DFT results

Crystal  System  Functional  Remark  Mean Born effective charge of Ti along a [e]  Mean Born effective charge of Ti along b [e]  Mean Born effective charge of Ti along c [e]  Mean Born effective charge of Al along a [e]  Mean Born effective charge of Al along b [e]  Mean Born effective charge of Al along c [e]
perovskite-phase BaTiO3 with La occupying 3 of the Ba sites and Al occupying 3 of the Ti sites in 8 formula units  Cm (No. 8), single SQS cell at zero stress, a ≤ b ≤ c in the pseudocubic setting  PBEsol on r2SCAN+rVV10 geometries  not checked against measurements  6.11  6.71  6.71  3.98  3.33  3.33